{"formula": "V_OH defect (one H inside an O vacancy) in a-In-Ga-Zn-O with In:Ga:Zn = 3:2:1", "case": "23 sampled sites that can trap electrons, Fermi level at the conduction band minimum", "xc": "hybrid DFT (HSE06)", "remark": "a learned potential made the glass; not checked against measurements", "fraction of sites with stable charge state +1 [%]": 100}
{"formula": "InGaZnO4 with an amorphous structure", "case": "Ga atom (bonded to 4 O; 3.71 Å from the defect) at an O vacancy holding one H (charge +1; as H on metal; the missing O was bonded to 1 In, 1 Ga and 1 Zn; nearest metals Zn at 1.9 Å, Ga at 2.0 Å, In at 2.2 Å, Ga at 2.6 Å and Ga at 2.9 Å)", "xc": "DFT (r2SCAN)", "remark": "not checked against measurements; a learned potential made the glass; without the cell's charged background, about 0.2 eV higher per unit of positive charge; with the core hole its sign may differ", "initial-state ΔBE(Ga 1s) vs. the Ga mean in the defect-free film [eV]": -0.13, "initial-state ΔBE(Ga 1s) vs. the same atom without the defect [eV]": 0.01}
{"formula": "short-circuited Ru(0001)/Pca2_1-Hf0.5Zr0.5O2(111)/Ru(0001) heterostructure", "case": "6 cation planes thick, ordered alloy, hcp Ru strained to fit the film, abrupt single-domain model, polarization counted from cubic fluorite, polarized from bottom to top, with one O vacancy in the outermost layer at the bottom interface, one per 45 Å², neutral cell, planes counted from the interface that the polarization points away from", "xc": "r²SCAN+rVV10", "remark": "not checked against measurements", "polar cation–anion offset (out of plane, cation plane no. 1) [Å]": 0.15, "polar cation–anion offset (out of plane, cation plane no. 2) [Å]": 0.18, "polar cation–anion offset (out of plane, cation plane no. 3) [Å]": 0.19, "polar cation–anion offset (out of plane, cation plane no. 4) [Å]": 0.19, "polar cation–anion offset (out of plane, cation plane no. 5) [Å]": 0.18, "polar cation–anion offset (out of plane, cation plane no. 6) [Å]": 0.23}
{"formula": "amorphous mixed oxide of indium, gallium and zinc in the atomic proportions 1:2:1", "case": "In atom (neighbours O at 2.07, 2.11, 2.13, 2.17 and 2.23 Å; nearest metal Ga at 3.09 Å; 5.04 Å from the defect) at an O vacancy holding one H (charge 0; as H on metal; the missing O was bonded to 3 In and 1 Ga; nearest metals Ga at 2.2 Å, In at 2.4 Å, In at 2.5 Å, In at 2.6 Å and Zn at 3.1 Å)", "xc": "LAK on r²SCAN geometries", "remark": "a learned potential made the glass; it may ionize in a larger cell; this form is never the stable one in HSE06", "s-orbital spin population in the atom's PAW sphere [electrons]": 0.003, "atomic p spin population (PAW sphere) [electrons]": 0.000, "net spin of d character in the atom's projector augmented-wave sphere [electrons]": 0.000}
{"formula": "nitrogen substituting for oxygen in amorphous indium gallium zinc oxide (In:Ga:Zn = 2:1:3)", "case": "at an O site originally bonded to Ga at 1.89 Å, In at 2.09 Å, In at 2.19 Å", "xc": "HSE06 (relaxed in HSE06)", "remark": "a learned potential made the glass; not checked against measurements, and a related check on crystals missed; one site in one model; may include the glass's own relaxation", "effective correlation energy U [eV]": -0.02}
{"formula": "the gas-phase dissociative ionization e⁻ + NiS → Ni + S⁺ + 2 e⁻", "xc": "CCSD(T)//ωB97X-D3(BJ)", "remark": "not checked against measurements; some of this molecule's thresholds have a large triples correction", "thermochemical reaction threshold ΔE(0 K) [eV]": 13.72}
{"formula": "amorphous Ta2O5 with 4.7 OH/nm²", "case": "tetrakis(dimethylamido)hafnium adsorbed on a full inhibitor layer of ethanol (bound by EtOH + OH* → C2H5O* + H2O; 4.7 per nm²), 1.27 nm² cell", "xc": "rev-vdW-DF2//r²SCAN+rVV10", "remark": "not checked against measurements; one patch of a glass that a learned potential made; the slab has a lower form", "molecular adsorption energy (negative if bound) [eV]": -0.99}
{"formula": "MoOI2 adsorbate on Mo(111)", "xc": "detailed balance with unit sticking on optB88-vdW//rev-vdW-DF2", "remark": "the same calculation in rev-vdW-DF2 missed its lab check on binding energies; a bond is so stretched that an adsorbate may be little more than its pieces", "log10 of the thermal desorption rate constant k_des in s⁻¹ at 200 °C": -56.4, "log10 of the thermal desorption rate constant k_des in s⁻¹ at 300 °C": -43.3, "log10 of the thermal desorption rate constant k_des in s⁻¹ at 400 °C": -34.1}
{"formula": "(Mg, Zr)-codoped w-AlN with Mg on 16.7% and Zr on 16.7% of cation sites", "case": "(0001) film at +3% biaxial strain, one quasi-random Al32Mg8Zr8N48 cell, single domain", "xc": "DFT (r2SCAN)", "remark": "not checked against measurements", "stress-form piezoelectric constant (e33) [C/m²]": 3.31, "stress-form piezoelectric constant (e31) [C/m²]": -0.55, "stress-form piezoelectric constant (e15) [C/m²]": -0.09, "piezoelectric modulus e31,f of a laterally clamped film [C/m²]": -2.92}
{"formula": "Al(CH3CH(CH3)O)(N(CH3)2)2 adsorbed on Al-terminated Al3Ti(110)", "xc": "rev-vdW-DF2", "shortest Al(adsorbate)–Al(surface) bond length [Å]": 2.69, "d_min(Al–Ti), adsorbate Al to surface Ti [Å]": 2.78, "d_min(O–Al), adsorbate O to surface Al [Å]": 1.91, "d_min(N–Al), adsorbate N to surface Al [Å]": 2.10, "longest intra-adsorbate C-C bond length [Å]": 1.53, "d_Al–O of the adsorbed species [Å]": 1.88}
{"formula": "NbBe2", "sg": "Fd-3m", "case": "r2SCAN structure", "xc": "DFT (PBEsol)", "⟨v_F⟩ [×10⁵ m/s]": 2.99}
{"formula": "the gas-phase dissociative electron attachment e⁻ + W(NH2) → W⁻ + NH2", "xc": "ωB97M-V//ωB97X-D3(BJ)", "remark": "not checked against measurements; a ground state's spin is unsure", "thermochemical reaction threshold ΔE(0 K) [eV]": 2.91}
{"formula": "amorphous indium-gallium oxide (2:1 In:Ga)", "case": "O atom (bonded to 1 In and 2 Ga at 1.93 to 2.05 Å), defect-free, quenched sample 2", "xc": "r²SCAN with semicore states", "remark": "such values missed their lab check; a learned potential made the glass", "¹⁷O C_Q [MHz]": 5.77}
{"formula": "amorphous Al2O3 with 7.2 OH per nm²", "case": "reaction O-H* + MoCl5 → O-MoCl4* + HCl at a full inhibitor layer of methanesulfonic acid (bound by MeSO3H + OH* → CH3SO3* + H2O; 3.6 per nm²), less one molecule per cell,, 1.11 nm² cell", "xc": "r²SCAN+rVV10", "remark": "not checked against measurements; one patch of a glass that a learned potential made; the slab has a lower form", "transition-state energy referenced to the reactants at infinite separation [eV]": -0.23, "activation barrier from the adsorbed state [eV]": 0.90, "increase in TS energy caused by the inhibitor, relative to the uninhibited surface, each at its best site [eV]": 1.09, "net reaction energy with reactants and products at infinite separation [eV]": -0.55}
{"formula": "the transition state of the gas-phase ligand exchange ZrCl4 + SiH(CH3)3 → ZrHCl3 + SiCl(CH3)3", "case": "singlet path", "xc": "ωB97X-D3(BJ)", "d(Si–Cl) of the forming bond [Å]": 2.39, "Mayer bond order (MBO) of the Si–Cl bond being formed": 0.58}
{"formula": "junction of two bcc W(110) electrodes separated by Cl at 3.5 atoms per nm²", "case": "listed from the bottom up, close-packed rows parallel", "xc": "DFT (PBEsol)", "remark": "the same calculation in r2SCAN missed its lab check; an idealized interface; a lower structure may exist", "minimum work of separation [J/m2]": 4.17}
{"formula": "wet-etch step in which aqueous HF2⁻ breaks the SiH-Si bond at a Si(111)-like corner of the H-capped Si10 cage", "case": "3 further explicit waters, etchant at 1 mol/L, associative path", "xc": "r²SCAN-D4/SMD//B3LYP-D4", "remark": "this method missed its lab check; the change with temperature is unreliable; a lower path may exist", "log₁₀(k_TST/s⁻¹) per bond (80 °C, [etchant] = 1 M)": -6.1}
{"formula": "Al", "sg": "Fm-3m", "case": "free-standing 0.59 nm diameter [111] nanowire, 12 atoms per repeat", "xc": "DFT (r2SCAN)", "remark": "this method missed its lab check on elements' work functions; partly reconstructed from the ideal cut; counted from a Fermi level inside its gap", "Φ [eV]": 4.17}
{"formula": "amorphous TiO2 with 4.1 OH/nm²", "case": "reaction [C2H5O]* + Hf(NMe2)4 → NMe2* + [C2H5O]Hf(NMe2)3 (Hf(NMe2)4 = tetrakis(dimethylamido)hafnium) at a full inhibitor layer of ethanol (bound by EtOH + OH* → C2H5O* + H2O; 4.1 per nm²), 1.46 nm² cell, gas at 10 Pa", "xc": "transition-state theory on optB88-vdW//r²SCAN+rVV10", "remark": "not checked against measurements; no saddle was found; one patch of a glass that a learned potential made; the adsorbed product is only the whole precursor, with a bridging ligand; the products lie above the transition state; with estimated vibrations", "log10(r_net / s⁻¹) per site at 150 °C, competing reactions neglected": 2.4, "log10(r_net / s⁻¹) per site at 250 °C, competing reactions neglected": 3.7, "log10(r_net / s⁻¹) per site at 350 °C, competing reactions neglected": 3.6}
{"formula": "gaseous AsOBr3", "case": "name: tribromooxoarsenic", "xc": "ωB97X-D3(BJ)", "energy of zero-point vibrations [eV]": 0.174, "harmonic frequency of the softest vibrational mode [cm^-1]": 97, "highest vibrational frequency in the harmonic approximation [cm^-1]": 1044}
{"formula": "reaction BeI2(g) → BeI(g) + I(g)", "xc": "CCSD(T)//ωB97X-D3(BJ)", "remark": "not checked against measurements", "bond dissociation energy (BDE) at 0 K [eV]": 3.97}
{"formula": "C2H6 adsorbed on Ni-terminated δ-Ni2Si(100) (axes b < a < c)", "xc": "rev-vdW-DF2", "d_min(H–Ni), adsorbate H to surface Ni [Å]": 1.82, "length of the longest C-H bond within the adsorbed species [Å]": 1.13, "adsorbate C–C bond length [Å]": 1.52}
{"formula": "layered hexagonal GaN (layers constrained to be planar) co-doped with 4.17% Mg on the cation sublattice and 4.17% O on the anion sublattice", "case": "stress-free, one quasi-random Ga46Mg2N46O2 cell", "xc": "DFT (PBEsol)", "remark": "not checked against measurements", "a-axis lattice parameter [Å]": 3.317, "unit-cell dimension along the c axis [Å]": 4.699}
{"formula": "NiAl", "sg": "Pm-3m", "case": "free-standing 0.61 nm thick (110) film, 3 atomic layers, with 8.6 H atoms/nm² adsorbed in an ordered layer on the top face, 300 K, current along [001]", "xc": "DFT (r2SCAN)", "remark": "not checked against measurements", "ballistic conductance per unit width at E − E_F = -0.2 eV [G₀/nm]": 8.57, "ballistic conductance per unit width at E − E_F = -0.1 eV [G₀/nm]": 7.66, "ballistic conductance per unit width at E − E_F = +0.1 eV [G₀/nm]": 6.72, "ballistic conductance per unit width at E − E_F = +0.2 eV [G₀/nm]": 6.46}